First-principles data

formula & space group & system & measured & theory & result \\
\hline
CdMnO2 & R-3m & (0001) plane strained biaxially by +1.2% & - & SevenNet-l3i5 (machine-learned potential) & strain energy Es 1.987 meV per atom; average in-plane normal stress (+ tensile, − compressive) 2.119 GPa \\
rock-salt PbSe & Fm-3m & - & band gap = 0.27 eV (approximate) & GW (G₀W₀@PBE) & theoretical VBM–CBM gap 0.44 eV \\